Within PBEsol at r2SCAN's lattice, a defect pair of a B-for-Ga substitution and H at an interstitial site in As1 Ga1 (Cs-symmetric defect, net charge +1) (remark: the structure may be metastable in r2SCAN) is found to have a bond length H-As (at the defect, 64-site cell, one k-point) of 1.562 Å and a mean distance from B to 4 As neighbours (for the defect's B, 64-site cell, one k-point) of 2.149 Å.